Relaxed structures from a DFT study of Bi on Si's site at the perfect screw dislocation in Si (Fd-3m)

They can include metastable forms and reference structures, such as a clean host or a free molecule. Learned potentials proposed many of the starting structures, and made any amorphous part.

The defect in the dipole's cell (BiSi575, net moment 0.6 μB), relaxed in r2SCAN:
576
Lattice="20.3435 -18.8596 1.9249 19.8426 18.8596 -1.9245 0 0 15.3992" pbc="T T T"
Si 28.89 9.818 -0.951
Si 13.289 8.963 -0.693
Si 26.655 9.081 -0.731
Si 13.281 6.608 -0.627
Si 15.51 9.767 -0.553
Si 24.415 13.01 -0.572
Si 17.765 5.875 -0.461
Si 24.437 5.929 -0.529
Si 19.977 9.038 -0.492
Si 22.198 9.844 -0.533
Si 15.515 12.124 -0.521
Si 22.193 12.202 -0.482
Si 19.983 6.682 -0.45
Si 17.732 12.93 -0.443
Si 17.791 3.521 -0.322
Si 17.714 15.285 -0.31
Si 19.922 16.104 -0.288
Si 13.568 -0.452 0.048
Si 15.733 0.364 -0.031
Si 39.061 0.385 0.016
Si 19.852 18.456 -0.039
Si 5.597 0.443 0.082
Si 28.786 0.531 0.294
Si 13.501 -2.81 0.358
Si 26.789 -2.697 0.45
Si 5.485 2.787 0.36
Si 34.523 3.47 0.399
Si 32.302 2.648 0.527
Si 11.318 -3.7 0.645
Si 7.717 3.51 0.607
Si 11.305 -6.019 0.72
Si 7.71 5.885 0.699
Si 29.138 -6.681 0.811
Si 30.015 6.674 0.854
Si 30.021 9.032 0.926
Si 9.054 -6.684 1.046
Si 9.925 6.652 1.046
Si 9.927 9.017 0.963
Si 31.477 -3.63 1.052
Si 31.374 -5.973 1.154
Si 27.744 3.7 1.241
Si 27.76 6.017 1.171
Si 12.164 9.756 1.19
Si 25.547 9.852 1.243
Si 12.203 2.679 1.349
Si 14.412 5.843 1.344
Si 25.547 12.216 1.303
Si 6.765 -2.662 1.379
Si 16.634 6.643 1.439
Si 23.323 6.709 1.407
Si 16.631 8.999 1.389
Si 23.32 9.065 1.375
Si 18.851 9.804 1.433
Si 14.396 12.904 1.394
Si 4.548 -3.486 1.502
Si 33.634 -2.806 1.512
Si 25.563 2.8 1.529
Si 14.425 3.486 1.491
Si 21.105 5.903 1.482
Si 18.846 12.159 1.477
Si 21.062 12.967 1.466
Si 10.284 -0.548 1.602
Si 18.914 2.735 1.637
Si 21.125 3.547 1.615
Si 21.036 15.321 1.608
Si 33.464 -0.463 1.816
Si 25.491 0.44 1.84
Si 23.327 -0.38 1.912
Si 2.198 0.417 1.91
Si 12.403 0.355 1.882
Si 18.985 0.385 1.902
Si 35.696 0.355 1.921
Si 16.778 -0.431 1.952
Si 6.675 -0.338 2.03
Si 19.156 -16.124 2.187
Si 21.366 -15.309 2.205
Si 21.264 -3.542 2.199
Si 16.826 -2.784 2.182
Si 23.472 -2.723 2.239
Si 21.342 -12.955 2.334
Si 19.082 -6.702 2.335
Si 21.3 -5.896 2.341
Si 14.615 -3.588 2.288
Si 35.653 2.703 2.275
Si 4.36 3.576 2.286
Si 16.878 -12.221 2.377
Si 23.56 -12.155 2.406
Si 16.871 -9.863 2.426
Si 23.552 -9.8 2.434
Si 19.092 -9.059 2.38
Si 14.629 -5.943 2.42
Si 14.655 -13.026 2.471
Si 25.758 -6.653 2.497
Si 27.79 -3.569 2.486
Si 10.154 -2.771 2.512
Si 12.412 -9.088 2.626
Si 25.771 -9.003 2.569
Si 12.415 -6.74 2.632
Si 31.154 3.485 2.572
Si 27.997 -5.909 2.676
Si 8.812 2.869 2.654
Si 31.151 5.85 2.705
Si 28.772 0.601 2.832
Si 8.709 0.563 2.931
Si 28.893 9.83 2.905
Si 7.935 -5.865 3.037
Si 11.06 5.85 3.04
Si 32.524 -6.751 3.106
Si 28.892 2.904 3.089
Si 26.663 9.076 3.148
Si 7.947 -3.497 3.156
Bi 30.245 -2.726 3.201
Si 11.06 3.484 3.182
Si 13.286 6.632 3.228
Si 26.661 6.719 3.161
Si 13.284 8.994 3.165
Si 24.439 5.933 3.329
Si 15.51 9.776 3.299
Si 22.195 9.838 3.314
Si 15.51 12.131 3.334
Si 24.412 13 3.266
Si 34.729 -3.603 3.449
Si 17.759 5.867 3.386
Si 19.978 6.676 3.396
Si 19.974 9.032 3.355
Si 22.191 12.195 3.364
Si 17.727 12.938 3.41
Si 3.4 -2.717 3.484
Si 15.564 2.697 3.472
Si 17.78 3.511 3.524
Si 24.453 3.579 3.455
Si 17.705 15.294 3.545
Si 36.938 -2.786 3.554
Si 22.244 2.767 3.56
Si 19.914 16.108 3.566
Si 26.753 -0.338 3.715
Si 3.242 -0.378 3.825
Si 36.876 -0.434 3.794
Si 15.603 0.356 3.827
Si 22.287 0.417 3.828
Si 39.083 0.385 3.841
Si 19.834 18.458 3.835
Si 13.378 -0.459 3.929
Si 20.098 -0.403 3.855
Si 5.407 0.439 3.9
Si 32.542 0.397 3.884
Si 22.493 -16.093 4.104
Si 18.029 -15.347 4.145
Si 17.944 -3.57 4.122
Si 20.154 -2.755 4.097
Si 24.6 -3.49 4.235
Si 13.487 -2.803 4.207
Si 5.471 2.797 4.211
Si 18.003 -12.989 4.281
Si 24.686 -12.93 4.334
Si 20.224 -12.182 4.269
Si 20.215 -9.824 4.307
Si 22.438 -9.02 4.346
Si 15.751 -6.726 4.332
Si 22.429 -6.661 4.292
Si 17.968 -5.925 4.254
Si 26.813 -2.667 4.35
Si 30.374 -0.271 4.3
Si 34.536 3.508 4.263
Si 13.538 -12.239 4.442
Si 15.755 -9.083 4.366
Si 24.652 -5.853 4.384
Si 32.316 2.716 4.413
Si 26.91 -12.15 4.503
Si 13.536 -9.886 4.505
Si 26.909 -9.794 4.512
Si 11.256 -3.525 4.458
Si 7.656 3.686 4.493
Si 11.264 -5.899 4.556
Si 7.67 6.005 4.565
Si 29.143 -6.679 4.683
Si 30.019 6.655 4.697
Si 29.14 -9.042 4.756
Si 9.931 9.027 4.815
Si 30.019 9.018 4.77
Si 9.05 -6.666 4.904
Si 9.922 6.668 4.891
Si 31.41 -6.058 5.029
Si 27.802 5.895 5.043
Si 27.806 3.522 5.144
Si 12.166 9.76 5.072
Si 25.532 9.874 5.091
Si 6.774 -2.694 5.199
Si 12.213 2.649 5.225
Si 14.411 5.83 5.191
Si 16.632 8.996 5.238
Si 23.315 9.067 5.225
Si 25.533 12.227 5.156
Si 31.547 -3.762 5.285
Si 4.555 -3.503 5.34
Si 14.433 3.468 5.344
Si 21.098 5.906 5.331
Si 16.634 6.638 5.288
Si 23.315 6.71 5.257
Si 18.854 9.803 5.281
Si 18.851 12.16 5.323
Si 14.397 12.906 5.257
Si 21.07 12.971 5.313
Si 33.681 -2.802 5.413
Si 25.577 2.788 5.382
Si 8.69 0.533 5.451
Si 18.906 2.735 5.482
Si 21.117 3.552 5.461
Si 21.047 15.327 5.452
Si 6.571 -0.371 5.734
Si 33.676 -0.443 5.723
Si 18.965 0.384 5.727
Si 25.681 0.444 5.664
Si 16.776 -0.436 5.754
Si 23.455 -0.373 5.758
Si 2.197 0.416 5.809
Si 35.842 0.367 5.783
Si 12.299 0.324 5.875
Si 19.164 -16.125 6.032
Si 16.82 -2.785 6.022
Si 21.376 -15.314 6.051
Si 14.61 -3.594 6.133
Si 21.272 -3.531 6.058
Si 23.483 -2.715 6.111
Si 35.68 2.707 6.12
Si 4.357 3.576 6.141
Si 21.352 -12.957 6.182
Si 16.887 -12.204 6.231
Si 19.098 -9.048 6.232
Si 19.088 -6.693 6.188
Si 21.307 -5.887 6.195
Si 14.666 -13 6.333
Si 23.571 -12.154 6.256
Si 16.877 -9.849 6.278
Si 23.563 -9.797 6.284
Si 25.781 -6.652 6.346
Si 14.628 -5.948 6.26
Si 12.406 -9.087 6.449
Si 25.791 -9.015 6.414
Si 12.405 -6.73 6.434
Si 28.008 -3.503 6.378
Si 8.82 2.756 6.359
Si 28.007 -5.868 6.537
Si 10.162 -2.881 6.504
Si 31.129 3.49 6.455
Si 31.136 5.858 6.566
Si 28.89 9.817 6.749
Si 10.265 -0.576 6.78
Si 30.379 -0.544 6.755
Si 7.919 -5.861 6.895
Si 11.043 5.845 6.881
Si 32.519 -6.748 7.017
Si 7.916 -3.496 7.034
Si 30.248 -2.864 6.965
Si 11.029 3.477 7.003
Si 26.651 6.731 6.965
Si 13.293 8.956 7.012
Si 26.656 9.078 6.971
Si 28.917 2.765 7.087
Si 13.283 6.602 7.074
Si 15.511 9.766 7.149
Si 24.416 13.01 7.127
Si 17.766 5.874 7.237
Si 24.438 5.928 7.17
Si 19.984 6.681 7.249
Si 19.978 9.037 7.207
Si 22.198 9.844 7.166
Si 15.516 12.123 7.184
Si 22.194 12.202 7.217
Si 34.759 -3.6 7.336
Si 3.42 -2.719 7.325
Si 15.581 2.703 7.33
Si 24.448 3.572 7.3
Si 17.733 12.93 7.259
Si 36.956 -2.782 7.428
Si 22.236 2.767 7.401
Si 17.791 3.521 7.377
Si 17.726 15.284 7.4
Si 19.93 16.105 7.415
Si 32.425 0.341 7.604
Si 22.281 0.415 7.632
Si 13.568 -0.452 7.747
Si 3.373 -0.376 7.682
Si 20.075 -0.403 7.681
Si 26.665 -0.371 7.706
Si 36.884 -0.433 7.696
Si 15.732 0.363 7.668
Si 39.07 0.389 7.716
Si 19.856 18.457 7.662
Si 5.596 0.443 7.781
Si 20.143 -2.753 7.945
Si 22.488 -16.09 7.965
Si 18.046 -15.335 7.992
Si 17.933 -3.565 7.97
Si 28.77 0.553 8.029
Si 18.014 -12.982 8.129
Si 20.231 -12.177 8.115
Si 22.433 -6.663 8.141
Si 17.961 -5.921 8.103
Si 24.639 -3.506 8.08
Si 13.499 -2.811 8.057
Si 5.485 2.787 8.059
Si 34.532 3.479 8.102
Si 24.688 -12.928 8.193
Si 20.221 -9.822 8.155
Si 15.75 -9.08 8.218
Si 22.442 -9.019 8.194
Si 15.742 -6.723 8.184
Si 24.655 -5.863 8.231
Si 26.862 -2.698 8.214
Si 32.312 2.664 8.236
Si 13.526 -12.225 8.297
Si 11.316 -3.701 8.344
Si 7.717 3.509 8.306
Si 26.904 -12.128 8.4
Si 13.522 -9.862 8.354
Si 26.908 -9.777 8.389
Si 11.305 -6.019 8.42
Si 7.71 5.884 8.398
Si 29.149 -6.669 8.528
Si 29.145 -9.034 8.609
Si 30.014 6.675 8.556
Si 30.021 9.033 8.627
Si 9.054 -6.684 8.746
Si 9.925 6.651 8.745
Si 9.928 9.015 8.661
Si 31.364 -5.901 8.88
Si 27.762 6.01 8.877
Si 12.164 9.757 8.885
Si 25.547 9.852 8.943
Si 31.364 -3.521 8.99
Si 12.203 2.678 9.047
Si 27.75 3.692 8.954
Si 14.414 5.837 9.042
Si 25.547 12.216 9.003
Si 6.766 -2.663 9.078
Si 16.635 6.641 9.138
Si 23.323 6.708 9.106
Si 16.634 8.996 9.088
Si 23.32 9.065 9.074
Si 18.853 9.802 9.132
Si 14.389 12.908 9.093
Si 4.549 -3.486 9.201
Si 33.6 -2.802 9.238
Si 25.566 2.795 9.229
Si 14.426 3.481 9.19
Si 21.105 5.903 9.182
Si 18.848 12.157 9.176
Si 21.064 12.967 9.166
Si 10.283 -0.549 9.302
Si 18.914 2.735 9.336
Si 21.125 3.548 9.314
Si 21.044 15.32 9.308
Si 33.496 -0.46 9.539
Si 25.495 0.436 9.539
Si 23.33 -0.381 9.613
Si 2.201 0.418 9.61
Si 12.402 0.354 9.581
Si 18.983 0.386 9.601
Si 35.715 0.363 9.625
Si 16.777 -0.431 9.652
Si 6.675 -0.338 9.729
Si 19.161 -16.119 9.888
Si 21.371 -15.304 9.905
Si 21.271 -3.541 9.898
Si 16.822 -2.784 9.881
Si 23.482 -2.724 9.94
Si 21.347 -12.949 10.034
Si 19.083 -6.7 10.034
Si 21.301 -5.894 10.041
Si 14.612 -3.588 9.988
Si 35.659 2.706 9.977
Si 4.36 3.576 9.985
Si 16.882 -12.217 10.078
Si 23.566 -12.146 10.106
Si 16.873 -9.859 10.125
Si 23.564 -9.789 10.135
Si 19.095 -9.056 10.079
Si 14.628 -5.943 10.119
Si 14.659 -13.019 10.172
Si 25.787 -6.628 10.2
Si 10.153 -2.772 10.211
Si 12.412 -9.088 10.327
Si 25.784 -8.983 10.269
Si 12.414 -6.74 10.332
Si 28.04 -3.493 10.257
Si 31.155 3.488 10.275
Si 28.024 -5.862 10.387
Si 8.812 2.868 10.352
Si 31.151 5.852 10.406
Si 28.791 0.572 10.531
Si 8.709 0.562 10.63
Si 28.892 9.831 10.605
Si 7.936 -5.865 10.737
Si 11.06 5.848 10.738
Si 32.516 -6.751 10.799
Si 28.905 2.878 10.797
Si 26.663 9.076 10.848
Si 7.947 -3.497 10.855
Si 30.245 -2.764 10.915
Si 11.06 3.482 10.881
Si 13.287 6.625 10.924
Si 26.661 6.719 10.862
Si 13.287 8.984 10.854
Si 24.438 5.934 11.028
Si 15.511 9.773 10.996
Si 22.195 9.837 11.014
Si 15.51 12.129 11.026
Si 24.412 13.001 10.966
Si 17.759 5.867 11.086
Si 19.978 6.675 11.096
Si 19.975 9.031 11.055
Si 22.192 12.194 11.064
Si 17.727 12.936 11.107
Si 34.728 -3.597 11.151
Si 3.405 -2.717 11.184
Si 15.563 2.697 11.173
Si 17.779 3.511 11.223
Si 24.453 3.579 11.152
Si 17.713 15.292 11.238
Si 36.939 -2.787 11.256
Si 22.243 2.769 11.259
Si 19.92 16.108 11.264
Si 26.758 -0.338 11.415
Si 3.243 -0.378 11.525
Si 36.885 -0.434 11.496
Si 15.603 0.356 11.527
Si 22.286 0.419 11.525
Si 39.089 0.385 11.542
Si 19.835 18.456 11.537
Si 13.378 -0.458 11.629
Si 20.096 -0.402 11.553
Si 5.407 0.438 11.6
Si 32.5 0.357 11.573
Si 22.495 -16.093 11.804
Si 18.033 -15.343 11.846
Si 17.941 -3.571 11.818
Si 20.148 -2.755 11.79
Si 30.378 -0.546 11.837
Si 24.626 -3.492 11.923
Si 13.486 -2.802 11.907
Si 5.471 2.796 11.91
Si 18.006 -12.987 11.981
Si 24.686 -12.93 12.033
Si 20.226 -12.18 11.968
Si 20.217 -9.823 12.006
Si 22.44 -9.019 12.045
Si 15.75 -6.726 12.031
Si 22.431 -6.66 11.99
Si 17.967 -5.925 11.952
Si 26.845 -2.67 12.031
Si 34.52 3.488 11.962
Si 13.538 -12.239 12.143
Si 15.754 -9.083 12.066
Si 24.653 -5.853 12.08
Si 32.298 2.682 12.108
Si 26.909 -12.151 12.201
Si 13.536 -9.886 12.205
Si 26.91 -9.796 12.21
Si 11.256 -3.525 12.159
Si 7.656 3.684 12.192
Si 11.264 -5.899 12.256
Si 7.669 6.003 12.263
Si 29.148 -6.69 12.373
Si 30.018 6.656 12.397
Si 29.14 -9.048 12.455
Si 9.93 9.02 12.51
Si 30.018 9.018 12.47
Si 9.05 -6.666 12.604
Si 9.921 6.663 12.59
Si 31.401 -6.029 12.706
Si 27.802 5.891 12.741
Si 31.428 -3.708 12.753
Si 27.808 3.517 12.839
Si 12.167 9.751 12.754
Si 25.531 9.876 12.789
Si 6.776 -2.694 12.899
Si 12.213 2.65 12.926
Si 14.411 5.831 12.891
Si 16.632 8.996 12.936
Si 23.315 9.067 12.925
Si 25.533 12.229 12.856
Si 14.395 12.902 12.949
Si 4.556 -3.502 13.04
Si 14.433 3.469 13.045
Si 21.097 5.907 13.031
Si 16.634 6.638 12.988
Si 23.314 6.71 12.957
Si 18.853 9.803 12.98
Si 18.851 12.16 13.022
Si 21.069 12.971 13.013
Si 33.61 -2.817 13.078
Si 25.575 2.792 13.079
Si 8.69 0.534 13.151
Si 18.906 2.736 13.182
Si 21.116 3.552 13.16
Si 21.047 15.327 13.152
Si 33.667 -0.46 13.402
Si 6.572 -0.37 13.434
Si 18.964 0.385 13.426
Si 25.677 0.449 13.355
Si 16.775 -0.435 13.455
Si 23.453 -0.372 13.454
Si 2.198 0.415 13.51
Si 35.831 0.359 13.476
Si 12.299 0.325 13.575
Si 19.165 -16.125 13.733
Si 21.265 -3.534 13.745
Si 16.819 -2.785 13.721
Si 21.377 -15.314 13.751
Si 14.61 -3.594 13.833
Si 23.473 -2.717 13.782
Si 35.674 2.699 13.817
Si 4.356 3.574 13.841
Si 21.351 -12.959 13.882
Si 16.881 -12.213 13.93
Si 19.094 -9.053 13.931
Si 19.084 -6.697 13.886
Si 21.302 -5.89 13.89
Si 14.659 -13.015 14.032
Si 23.57 -12.156 13.955
Si 16.873 -9.856 13.977
Si 23.56 -9.801 13.983
Si 25.776 -6.66 14.041
Si 14.628 -5.948 13.96
Si 12.406 -9.087 14.149
Si 25.788 -9.021 14.111
Si 12.406 -6.731 14.134
Si 27.992 -3.516 14.062
Si 8.821 2.756 14.059
Si 31.123 3.484 14.147
Si 28.001 -5.879 14.22
Si 10.163 -2.881 14.205
Si 31.134 5.853 14.263
Si 30.364 -0.572 14.359
Si 10.266 -0.575 14.481
Si 7.919 -5.86 14.595
Si 30.244 -2.884 14.561
Si 11.043 5.846 14.582
Si 32.524 -6.761 14.673
Si 7.917 -3.495 14.734
Si 11.029 3.478 14.703
Si 26.649 6.734 14.66
Si 28.914 2.757 14.783
Si 34.748 -3.603 14.987
Si 3.42 -2.719 15.026
Si 15.581 2.706 15.031
Si 24.447 3.575 14.998
Si 36.948 -2.786 15.108
Si 22.235 2.768 15.1
Si 32.395 0.324 15.268
Si 22.28 0.416 15.33
Si 3.373 -0.376 15.383
Si 20.075 -0.403 15.38
Si 26.657 -0.357 15.401
Si 36.872 -0.438 15.391
Si 20.144 -2.754 15.64
Si 22.488 -16.092 15.665
Si 18.04 -15.34 15.691
Si 17.935 -3.566 15.668
Si 18.009 -12.987 15.828
Si 20.227 -12.182 15.814
Si 22.422 -6.671 15.838
Si 17.961 -5.922 15.802
Si 24.587 -3.518 15.757
Si 24.686 -12.931 15.892
Si 20.216 -9.828 15.854
Si 15.749 -9.082 15.917
Si 22.435 -9.026 15.892
Si 15.742 -6.725 15.883
Si 24.642 -5.875 15.922
Si 13.523 -12.229 15.995
Si 26.903 -12.133 16.099
Si 13.521 -9.865 16.053
Si 26.904 -9.784 16.087
Si 29.142 -9.044 16.306
